Simulation summary

r²SCAN gives Ca_i[0] in orthorhombic GaNi2Ca2C (space group Immm) (24 atoms per supercell) a N(E) within ~0.4 eV of EF of 0.419 states/eV per atom.
HSE06 gives Mo_Zr (3-fold site) in hexagonal Zr3C2Sn (space group P63/mmc) (substituted fraction x = 1/18) a N(E) within ~0.4 eV of EF of 0.283 states/eV per atom.
HSE06 gives monoclinic Sn6Te3Se2 (space group C2/m) a N(E) within ~0.4 eV of EF of 0.312 states/eV per atom.
PBEsol gives As_Ti in rock-salt TiC (substituted fraction x = 1/16) a N(E) within ~0.4 eV of EF of 0.219 states/eV per atom.
PBEsol predicts that Au substituting for Ag in Sr3Pd7Ag2 (space group C2/m) (1 in 6) has a N(E) within ~0.4 eV of EF of 0.446 states/eV per atom.
PBEsol predicts that SrPdIn2Ga2 (space group Cmc21) has a N(E) within ~0.4 eV of EF of 0.381 states/eV per atom, a Hill-averaged shear modulus GH of 26.83 GPa, a Hill Young's modulus EH of 69.96 GPa, a maximum zone-centre vibrational frequency of the computational cell of 198.8 1/cm, a mixing energy relative to SrPdIn4 and SrPdGa4 in the Cmcm structure of 36.79 meV/atom and a ν_VRH of 0.304.
SOGGA predicts that triclinic Zn3Au9La (space group P-1) has a N(E) within ~0.4 eV of EF of 0.352 states/eV per atom.
HLE17 predicts that Cu_Co (site 1 of 2) in cubic Al16Co7Ti6 (space group Fm-3m) (substituted fraction x = 1/7) has a N(E) within ~0.4 eV of EF of 0.609 states/eV per atom.
r²SCAN gives v_Ni[0] (4-fold site) in tetragonal Ga4Ni3CoY2 (space group P-4m2) (30 atoms per supercell) a N(E) within ~0.4 eV of EF of 0.640 states/eV per atom.
r²SCAN predicts that Ge5Si2C (space group Pm) has a N(E) within ~0.4 eV of EF of 0.085 states/eV per atom.
PBEsol gives v_Pt[0] in rhombohedral AgPtF6 (space group R-3) (32 atoms per supercell) a N(E) within ~0.4 eV of EF of 0.900 states/eV per atom.
HSE12s predicts that O_i[0] in hexagonal MoTiW2Te8 (space group P-6m2) (36 atoms per supercell) has a N(E) within ~0.4 eV of EF of 0.156 states/eV per atom.
HSE12s predicts that trigonal Ag7Au2 (space group P-31m) (remark: doubtful) has a N(E) within ~0.4 eV of EF of 0.262 states/eV per atom.
SCAN predicts that Re substituting for W (next to 1 V and 7 W) in V2W7 (space group P-3m1) (1 in 28) has a N(E) within ~0.4 eV of EF of 0.410 states/eV per atom.
SG4 predicts that v_Ba[0] in trigonal AuPt2Ba6 (space group P-31m) (27 atoms per supercell) (remark: doubtful) has a N(E) within ~0.4 eV of EF of 0.642 states/eV per atom.
LAK gives MgHfBi (space group Fmmm) a N(E) within ~0.4 eV of EF of 0.424 states/eV per atom.
HSE06 predicts that N_O (4-fold site) in rhombohedral Bi2AgPtO6 (space group R3) (substituted fraction x = 1/18) (remark: doubtful: the average over energy may be far from the value at the Fermi level itself, and can even change the other way) has a N(E) within ~0.4 eV of EF of 0.169 states/eV per atom.
N12 gives v_Y[0] in tetragonal Cu4YP2 (space group P42/mnm) (28 atoms per supercell) a N(E) within ~0.4 eV of EF of 0.225 states/eV per atom.
optB88-vdW predicts that a neutral N vacancy (next to 3 Al and 1 Ga) in GaAl2N2As (space group P1) (24-atom cell) has a N(E) within ~0.4 eV of EF of 0.145 states/eV per atom.
HSE06 gives Ni substituting for Al in YPd2Al (space group P63/mmc) (1 in 8) a N(E) within ~0.4 eV of EF of 0.445 states/eV per atom.
r²SCAN gives Sc5Sb3PSe (space group Cm) a N(E) within ~0.4 eV of EF of 0.282 states/eV per atom and a mixing energy relative to Sc5Sb4Se and Sc5P4Se in the I4/m structure of 33.44 meV/atom.
r2SCAN+D3(BJ) gives a neutral Al-on-Cu antisite (site 3 of 3) in Ca2Cu4Zn3Al (space group P-4m2) (30-atom cell) a N(E) within ~0.4 eV of EF of 0.402 states/eV per atom.
rVV10 predicts that a neutral Hf vacancy (site 2 of 3) in Hf3S4Te2 (space group P3m1) (36-atom cell) (remark: doubtful: the cell, or its vacuum, may be too small for this result) has a N(E) within ~0.4 eV of EF of 0.239 states/eV per atom.
PBEsol predicts that monoclinic Nb3Ti3Ge4 (space group C2) has a N(E) within ~0.4 eV of EF of 0.449 states/eV per atom.